* oxygen vacancy with incorporated hydrogen near the interface between amorphous ZrO2 and the amorphous Al2O3 beneath it, 1.9 Å into the a-Al2O3 from interface 1: r2SCAN (remark: one site in one model; includes a wider rearrangement of the stack; not checked against measurements) binding energy (positive if bound) relative to interstitial H 4.7 Å into the amorphous Al2O3, Fermi level at the CBM of amorphous ZrO2 0.27 eV